Calculations on the band of the Al-Mo stretch of Mo bonded to three Al, two Cl and two O (mixed with the motion of the slab's own bonds; one mode per cell) at the reacting site after the step MoO2Cl2 → MoO2Cl* + Cl* on uncovered (111) face of aluminum (cell area 1.1 nm²) with r2SCAN+rVV10 (remark: the product may have lower forms; less sure, as it couples to atoms that were held) yield a proportion of the band due to the named motion of 55 %.
Calculations on C at an interstitial site near the interface between (0001)-oriented 4H-SiC and its Al₂O₃ overlayer (interface 2, 4H-SiC(0001̄) (C face) against a-Al₂O₃, site 0.6 Å into the Al₂O₃, nearest neighbours 1 C + 1 O for charge +2 and 1 Al + 1 C + 1 O for charge -4) with DFT-r2SCAN (remark: one site in one model; one charge is only metastable; includes a wider rearrangement of the stack; the same calculation in HSE06 missed its lab check) yield a (+2/0) charge transition level above the VBM of 4H-SiC of -0.76 eV and a (+1/0) charge transition level above the VBM of 4H-SiC of -1.86 eV.
With transition-state theory with Eckart tunneling on ωB97M-V//ωB97X-D3(BJ) (ωB97X-V for some structures), we obtain for the vapor-phase ligand metathesis of RuCl₂(CO)₃ with Al(CH₃)₃ giving Ru(CH₃)Cl(CO)₃ and Al(CH₃)₂Cl (remark: not checked against measurements; in ωB97M-V at 300 °C it's limited by collisions, so only an upper bound; overstated, as the saddle lies below the reactants; the pair may be trapped as a complex) a log₁₀ of the second-order rate constant (cm³ molecule⁻¹ s⁻¹) in the infinite-pressure limit at 100 °C of -9.5, a log₁₀ of the second-order rate constant (cm³ molecule⁻¹ s⁻¹) in the infinite-pressure limit at 200 °C of -9.5, a log₁₀ of the second-order rate constant (cm³ molecule⁻¹ s⁻¹) in the infinite-pressure limit at 300 °C of -9.4 and a log₁₀ of the second-order rate constant (cm³ molecule⁻¹ s⁻¹) in the infinite-pressure limit at 400 °C of -9.4.
With PBEsol ΔSCF on r2SCAN+rVV10 geometries, we obtain for a surface O atom (bonded to 2 Hf, and to Co of the adsorbate; 0.1 Å above the adsorbate-free surface's top heavy atom) beside reacted dicobalt hexacarbonyl tert-butylacetylene (rearranged) on clean monoclinic HfO₂(1̄11) slab (surface concentration Γ = 0.76 nm⁻²) (remark: its lab check passed, but had no case like this; other products may be lower; less sure, as electrons probably drifted into a level that the hole pulls down) an O 1s core-level binding energy (CLBE, from the surface's pre-adsorption vacuum level, aligned to one measured peak) of 535.10 eV and an O 1s relative binding energy (substrate line set to zero) of -0.55 eV.
Calculations on the reaction La(Me2amd)* + Cl* + H(Me2amd)(g) → La(Me2amd)2* + HCl(g) (Me2amd = N,N'-dimethylacetamidinate) at a top La atom (originally bonded to 8 Cl) on LaCl₃(101̄0) surface (1.96 nm² surface cell) with rev-vdW-DF2//r2SCAN+rVV10 (remark: not checked against measurements) yield a reaction energy for uptake of the ligand of 0.47 eV.
With HSE06 ΔSCF on r2SCAN+rVV10 geometries, we obtain for an O atom (bonded to C and Zr; one of 4 alike) of intact adsorbed Zr(OiPr)4 on α-cristobalite SiO2(101) with 4.9 single silanols per nm² (coverage 0.61 per nm²) (remark: its lab check passed, but had no case like this; at best metastable, as a reacted form is lower) an O 1s core-level binding energy (CLBE, from the surface's pre-adsorption vacuum level, aligned to one measured peak) of 536.11 eV and an O 1s relative binding energy (substrate line set to zero) of -1.84 eV.
With LAK on r2SCAN geometries, we obtain for a Zn atom (bonded to 4 O at 1.92 to 2.08 Å) in amorphous Ga-Zn oxide (Ga:Zn = 1:2) (defect-free, quenched sample 3) (remark: such values missed their lab check; a learned potential made the glass) a nuclear quadrupole coupling constant C_Q of ⁶⁷Zn of 20.5 MHz.
Calculations on atomic S on the Al-terminated γ-TiAl(110) surface (indices of the four-atom cell, 1.5 S atoms/nm², most stable site) with RPBE on rescaled rev-vdW-DF2 geometries (remark: the same calculation in rev-vdW-DF2 missed its lab check on pure metals) yield an adsorption energy of S relative to H₂S(g) − H₂(g) (negative = exothermic) of -1.80 eV.
Calculations on a Zn atom (bonded to 4 O; 2.89 Å from the defect) at interstitial H (charge -1; as a hydroxyl; nearest metals In at 2.6 Å, Zn at 2.6 Å, In at 2.6 Å, In at 2.9 Å and Zn at 2.9 Å) in amorphous indium zinc oxide with an atomic In:Zn ratio of 1:1 with HSE06 on r2SCAN geometries (remark: such values missed their lab check; a learned potential made the glass; metals trap two of the electrons, and in HSE06 such forms are almost never as stable as charge +1; includes a lasting rearrangement of the glass) yield a nuclear quadrupole coupling constant C_Q of ⁶⁷Zn of 21.2 MHz.
With harmonic transition-state theory on optB88-vdW//rev-vdW-DF2, we obtain for the reaction Ir(MeCp)(chd)* → Ir(cyclo[C(CH2)CHCHCHCH])(chd)* + H* on Ir(211) precovered with 1.6 (MeCp) per nm² (1.82 nm² cell, chd: 1,3-cyclohexadiene) (remark: the same calculation in rev-vdW-DF2 missed its lab check on clean surfaces' barriers; an adsorbate's ring lies on the surface, and has nearly left its metal; may be too fast, as any rise to the separated fragments isn't counted) a lg(k_fwd/s⁻¹) at 200 °C of 6.5, a lg(k_fwd/s⁻¹) at 300 °C of 7.9 and a lg(k_fwd/s⁻¹) at 400 °C of 8.8.
With TASK, we obtain for a Ga-site vacancy close to the HfO₂/GaN(0001) interface (GaN side of interface 1, the Ga-face (0001) of GaN facing HfO₂, 3.5 Å in, 4 N neighbours) (remark: one site in one model; shallow levels aren't counted; the defect moves or rebonds away from this site; includes a wider rearrangement of the stack) a stable charge state at the VBM of GaN of 3 e and a charge state with the lowest formation energy for EF at the CBM of GaN of -3 e.
With optB88-vdW//rev-vdW-DF2, we obtain for loss of one Br atom from adsorbed MoBr₃ to the surface, forming MoBr₂* and Br*, on Si-terminated Mo₅Si₃(110) (remark: the same calculation in rev-vdW-DF2 missed its lab check) an Ea from the adsorbed reactant of 0.49 eV.
With r2SCAN ΔSCF on r2SCAN+rVV10 geometries, we obtain for a Mo atom (in Cl2MoO2; bonded to 2 O and 2 Cl, and to 2 F of the surface) of reacted MoO2Cl2 (turned into Cl2FMoO2 (with F from the slab, on F and Ga)) on GaN(10-10), with one F on each top Ga and one H on each top N (surface concentration Γ = 1.01 nm⁻²) (remark: not checked against measurements; other products may be lower; less sure, as electrons probably drifted into a level that the hole pulls down; less sure for a transition metal in a compound) a Mo 3d5/2 XPS chemical shift vs. Mo bonded to 2 O and 2 Cl in MoO₂Cl₂ vapor of -0.61 eV and a final-state contribution to the Mo 3d5/2 core-level shift relative to Mo bonded to 2 O and 2 Cl in gas-phase MoO₂Cl₂ of -1.72 eV.
Calculations on H interstitial migration in tetragonal Nb₄N₃ (#139) (in the (001) plane, along the overall fastest direction, excluding tunneling) with PBEsol + harmonic transition-state theory on rescaled r2SCAN geometries and vibrations (remark: not checked against measurements; a lower path may have been missed) yield a common logarithm of the diffusion constant in m² s⁻¹ at 100 °C of -53.4, a common logarithm of the diffusion constant in m² s⁻¹ at 400 °C of -31.8, a common logarithm of the diffusion constant in m² s⁻¹ at 800 °C of -21.8, an Arrhenius activation energy Ea of diffusion at 400 °C of 3.59 eV and a log₁₀ of the diffusivity prefactor in m²/s at 400 °C of -4.9.
Calculations on the band of the bend of GeH bonded to Ge and two Si (2 modes per cell) at the reacting site after the step Ge2H6(g) → Ge2H5* + H* (at the two atoms of one dimer (bare Ge and bare Ge)) on clean Si(001)-2×1 (2.4 nm² cell) with r2SCAN+rVV10 (remark: not checked against measurements; the product may have lower forms) yield an infrared intensity per cell for polarization perpendicular to the surface of 0.4 km/mol.
Calculations on Si on Al's site next to a vacancy of Al in wurtzite AlN (P63mc) (charge -1, spin 1/2, about C1 symmetry, nucleus: N with 4 Al at 1.88 to 1.90 Å, 2.9 Å from the atom with the most spin) with DD-PBE0 on HSE06 geometries yield an isotropic part of the nitrogen-14 hyperfine tensor of 3.94 MHz, an axial part b of the ¹⁴N hyperfine interaction (A∥ = a_iso + 2b) of 1.88 MHz, a CQ(¹⁴N) of -0.07 MHz and a Voronoi atomic spin population ρ of 0.032 electrons.
Calculations on the reaction Se-Se + HBr → Se-Br + H-Se of one molecule with one Se-Se bond in amorphous GeSe2 (lowest found in a search over such bonds) with r2SCAN+rVV10 (remark: this method missed its lab check on reaction energies; a learned potential made the glass) yield an overall reaction energy from the free gas molecule and guest-free glass to the product (negative if downhill) of -0.13 eV.
Calculations on crystalline InAlP₂ (P-4m2) with 6.8×10²⁰ cm⁻³ of Zn impurities at 6.25% Al-site occupancy (long-range-ordered alloy, regularly spaced neutral dopants, constrained to the pristine r2SCAN cell, no SO coupling) with HSE06 on r2SCAN geometries (remark: not checked against measurements) yield a band velocity at the Fermi surface normalized to the undoped band's (corrected for the dopant array's band folding) of 1.01, a band-unfolding weight on the Fermi surface of 90 %, a Zn-derived fraction of the band at the Fermi level EF of 2.1 % and a wavefunction weight of the undoped band on the replaced atom at kF of 0.3 %.
Calculations on B on Si's site next to Y on Hf's site in HfSiO4 (I41/amd) (in its lowest form at each charge) with DD-r2SCAN (remark: the pair may not be bound; not checked against measurements) yield an Ω_rel for q = -2 with EF at the valence-band maximum of 3.3 Å3, a defect relaxation volume in charge state -2 at EF = E_CBM of -4.5 Å3, a slope of defect formation energy vs. (001) biaxial tensile strain, charge state -2, Fermi level at VBM of -105 meV/%, a minimum ∂E_form/∂ε over orientations, uniaxial tension along [100] with lateral relaxation, charge state -2, Fermi level at Ev of -50 meV/% and a maximum strain derivative of the defect formation energy over orientations, uniaxial tension along [100], charge state -2, Fermi level at the VBM of -49 meV/%.
With DFT-PBEsol, we obtain for Mg/Nb co-doped orthorhombic Pbcn HfO₂ with 6.25% Mg and 12.5% Nb on the cation sites (0 GPa, Hf₂₆Nb₄Mg₂O₆₄ quasirandom supercell, single configuration) (remark: not checked against measurements) a shortest cell edge in the pseudocubic setting of 4.891 Å, an intermediate pseudocubic lattice parameter of 5.164 Å and a longest pseudocubic lattice parameter of 5.670 Å.
Calculations on gaseous NF3 (name: nitrogen trifluoride) with G0W0@ωB97X-D3(BJ)//ωB97X-D3(BJ) yield a binding energy of the occupied level numbered 1 from the HOMO, degenerate sets counted once of 13.7 eV, a binding energy of the occupied level numbered 2 from the HOMO, degenerate sets counted once of 16.1 eV, a binding energy of the occupied level numbered 3 from the HOMO, degenerate sets counted once of 16.5 eV and a binding energy of the occupied level numbered 4 from the HOMO, degenerate sets counted once of 17.8 eV.
Calculations on interstitial F in amorphous In-Zn oxide (In:Zn = 2:1) (charge -1, as a fluoride ion, with F bonded to Zn at 1.91 Å, Zn at 2.22 Å, In at 2.37 Å) with DFT-r2SCAN (remark: a learned potential made the glass) yield a highest harmonic frequency from a partial Hessian of the defect atoms only of 418 cm-1 and a Bader charge of that F of -0.79 e.
With collision-limit rate theory on r2SCAN-D4//ωB97X-D3(BJ), we obtain for the gas-phase oxidative addition RhCl(CO)2 + SiHCl3 → RhH(SiCl3)Cl(CO)2 (remark: the same calculation in ωB97M-V missed its lab check on rates; no saddle was found, and the real rate may be far lower; may be far slower at low pressure) an upper bound on log10(k∞/cm³ molecule⁻¹ s⁻¹) at 100 °C of -9.6, an upper bound on log10(k∞/cm³ molecule⁻¹ s⁻¹) at 200 °C of -9.6, an upper bound on log10(k∞/cm³ molecule⁻¹ s⁻¹) at 300 °C of -9.5 and an upper bound on log10(k∞/cm³ molecule⁻¹ s⁻¹) at 400 °C of -9.5.
With r2SCAN-D4/SMD//B3LYP-D4, we obtain for the reaction in which HO₂⁻ in water oxidizes the silicon–silicon bond of the Si model cluster Si(SiH₃)F₂-SiH₃ (multistep oxidation in 1 M etchant with 4 extra explicit solvent waters) (remark: this method missed its lab check; no saddle was found, so a constrained structure stands in for it; in ωB97M-V/SMD it lies below a neighboring minimum, so is no barrier from that side) a first transition-state free energy referenced to the reactants at infinite separation (silicon–oxygen bond formation, 25 °C) of 19.6 kJ/mol.